* tetragonal Ti2Nb (space group I4/mmm), (001) surface plane, 13.1-Å-thick slab: HISS electronic DOS in a window of about ±0.2 eV centered on the Fermi energy 1.321 states/eV per atom